Calculated properties

TaYbRa<sub>2</sub>O<sub>6</sub> in Fm-3m, cubic; r²SCAN; other spins edge below the valence band top: 0.32 eV; other spins edge above the conduction band bottom: 2.88 eV
CeNa<sub>3</sub>Br<sub>6</sub> in C2, monoclinic; r²SCAN+U; other spins edge below the valence band top: 1.45 eV; other spins edge above the conduction band bottom: 0.85 eV
TiSrCsI<sub>6</sub> in P1, triclinic; r²SCAN+U+rVV10; other spins edge below the valence band top: 0.43 eV; other spins edge above the conduction band bottom: 0.70 eV
C<sub>10</sub>H<sub>18</sub>CuN<sub>4</sub>O<sub>14</sub>P<sub>4</sub> in P-1, triclinic; r²SCAN+rVV10; other spins edge below the valence band top: 0.10 eV; other spins edge above the conduction band bottom: 2.66 eV
UTa2OS6Cl6 in P-1; r²SCAN+rVV10; other spins edge below the valence band top: 0.80 eV; other spins edge above the conduction band bottom: 0.75 eV
C<sub>10</sub>H<sub>12</sub>MnN<sub>2</sub>O<sub>8</sub>S<sub>2</sub> in P2<sub>1</sub>/c, monoclinic; r²SCAN+rVV10; other spins edge below the valence band top: 2.26 eV; other spins edge above the conduction band bottom: 0.12 eV
Rb3UPu2S6 in C2/m; r²SCAN+rVV10; other spins edge below the valence band top: 2.50 eV; other spins edge above the conduction band bottom: 0.73 eV
Rb2KPu3O12 in R-3m; r²SCAN+U; other spins edge below the valence band top: 0.08 eV; other spins edge above the conduction band bottom: 0.09 eV
CeLa<sub>3</sub>Rb<sub>4</sub>S<sub>8</sub> in R-3m, rhombohedral; r²SCAN+rVV10; other spins edge below the valence band top: 2.00 eV; other spins edge above the conduction band bottom: 0.04 eV
OsOF5 in Pnma; r²SCAN+rVV10; other spins edge below the valence band top: 2.04 eV; other spins edge above the conduction band bottom: 0.02 eV
NpHgRb<sub>2</sub>Br<sub>6</sub> in R3, rhombohedral; r²SCAN+U; other spins edge below the valence band top: 0.01 eV; other spins edge above the conduction band bottom: 0.81 eV
LiV<sub>2</sub>F<sub>10</sub>·2H<sub>2</sub>O in P1, triclinic; r²SCAN+U+rVV10; other spins edge below the valence band top: 2.23 eV; other spins edge above the conduction band bottom: 0.00 eV